DFT results

Within PBEsol, LiYAuIn in F-43m is found to have a compression modulus of 84 GPa.
IrPt4 in I4/m was studied in SevenNet-0 (machine-learned potential), where its cell volume per atom equals 16 Å³/atom.
Within HSE12s, PdNi2AgSn2 in #65 (+1.6% biaxial strain parallel to (100)) is found to have a N(E) within ~0.2 eV of EF of 0.377 states/eV per atom, a strain energy per atom of 3.670 meV per atom and a mean biaxial stress (tension positive) of 1.020 GPa.
Within HSE06, Cu3TaS3Se in #160 (with the lattice vectors of Cu3VS3Se) is found to have a calculated energy gap of 2.7 eV.